| crystal | symmetry | case | theory | average screening contribution to the O 1s shift [eV] |
|---|---|---|---|---|
| orthorhombic scandium niobate | Cmcm, #63 | element: O | r2SCAN | 1.32 |
| wadsleyite (magnesium orthosilicate) | - | element: O | r2SCAN | 2.85 |